DFT results

[rev-vdW-DF2] CH₃OH on (111)-oriented rhodium with a preadsorbed MeCp density of 1.9 × 10¹⁴ cm⁻², 1.57 nm² cell: longest C-H bond length in the adsorbate = 1.11 Å, carbon–oxygen bond length in the adsorbate = 1.43 Å, oxygen–hydrogen bond length in the adsorbate = 0.99 Å